When the reaction WH2Cp2* → WH2(Cp)* + (Cp)* on W(110) is calculated with r²SCAN+rVV10//rev-vdW-DF2 (remark: the same calculation in rev-vdW-DF2 missed its lab check; an adsorbate's ring lies on the surface, and has nearly left its metal; the barrier may be too low, as DFT didn't follow the whole path; the barrier may be far too high, as the path may not begin at the reactant's lowest pose; it probably has a faster way to split), the activation barrier from the adsorbed reactant is 0.41 eV.
We ran optB88-vdW//rev-vdW-DF2 on the reaction Zn(C2H5)2* → Zn(C2H5)* + C2H5* on Ru(0001) precovered with 15.7 Zn per nm² (1.02 nm² cell) (remark: the same calculation in rev-vdW-DF2 missed its lab check on clean surfaces' barriers) and found that its activation barrier from the adsorbed reactant is 0.16 eV and its energy of the transition state relative to the gas-phase reactant is -0.43 eV.
When CH₃C(O)CHCHCHCH* dissociation to CH₂C(O)CHCHCHCH* + H* at the (111) surface of platinum is calculated with rev-vdW-DF2 (remark: this method missed its lab check), the activation barrier from the adsorbed reactant is 0.84 eV.
When the reaction Ta(HN(CH3)2)(N(CH3)2)4(NH2)* → Ta(N(CH3)2)4(NH2)* + HN(CH3)2* on N-terminated ε-TaN(10-11) is calculated with rev-vdW-DF2 (remark: this method missed its lab check), the activation barrier from the adsorbed reactant is 0.31 eV.
When the reaction Ir(cod)(Cp)* → Ir(cyclo[CCH2CH2CHCHCH2CH2CH])(Cp)* + H* on Ir(111) precovered with 5.6 NH per nm² (1.61 nm² cell, cod: 1,5-cyclooctadiene) is calculated with r²SCAN+rVV10//rev-vdW-DF2 (remark: the same calculation in rev-vdW-DF2 missed its lab check on clean surfaces' barriers; the layer has a lower arrangement that the search missed; the layer rearranges into a higher form than its reference, and a lower one may exist; the search may have missed a lower arrangement of the layer), the activation barrier from the adsorbed reactant is 1.22 eV and the energy of the transition state relative to the gas-phase reactant is -0.05 eV.
When the reaction Al(CH3CH(CH2)CH3)(dmap)* → Al(CH3CH(CH2)CH3)* + dmap* on Al-terminated NiAl(100) (dmap: 1-dimethylamino-2-propoxide) is calculated with r²SCAN+rVV10//rev-vdW-DF2 (remark: the same calculation in rev-vdW-DF2 missed its lab check; DFT didn't follow the whole path), the activation barrier from the adsorbed reactant is 0.93 eV.
When the dissociation of adsorbed SiCl₃OH into adsorbed SiCl₂OH and Cl on Mo/Si-terminated tetragonal MoSi₂(110) is calculated with optB88-vdW//rev-vdW-DF2 (remark: the same calculation in rev-vdW-DF2 missed its lab check), the activation barrier from the adsorbed reactant is 0.01 eV and the energy of the transition state relative to the gas-phase reactant is -1.75 eV.
We ran rev-vdW-DF2 on SiCl₄* dissociation to SiCl₃* + Cl* at the (111) surface of nickel (remark: this method missed its lab check) and found that its activation barrier from the adsorbed reactant is 0.35 eV and its energy of the transition state relative to the gas-phase reactant is -0.09 eV.
We ran RPBE//rev-vdW-DF2 on SiH₂I₂(ad) → SiHI₂(ad) + H(ad) on Co/Si-terminated CoSi(100) precovered with 8.5 × 10¹⁴ Cl atoms/cm² (1.17 nm² cell) (remark: the surface itself rearranges; it may split as it lands; the layer rearranges into a higher form than its reference, and a lower one may exist; the reactant is unbound in this method, so this means little) and found that its activation barrier from the adsorbed reactant is 3.16 eV.
When the reaction N2H4* → 2 NH2* on Mo(110) precovered with 2.3 (EtCp) per nm² (1.75 nm² cell) is calculated with RPBE//rev-vdW-DF2, the activation barrier from the adsorbed reactant is 0.76 eV and the reverse activation barrier from the separately adsorbed products is 2.83 eV.
When CH₃CH(CH₂)CH₃ loss from adsorbed Al(CH₃CH(CH₂)CH₃)(Cp) to give Al(Cp)* + CH₃CH(CH₂)CH₃* on Al-terminated Ni₂Al₃(10-11) is calculated with optB88-vdW//rev-vdW-DF2 (remark: the same calculation in rev-vdW-DF2 missed its lab check), the activation barrier from the adsorbed reactant is 0.55 eV.
We ran r²SCAN+rVV10//rev-vdW-DF2 on the elementary step AlBrI* → AlI* + Br* on D0₂₃-type ZrAl₃(110) with Al termination (remark: the same calculation in rev-vdW-DF2 missed its lab check) and found that its activation barrier from the adsorbed reactant is 0.30 eV.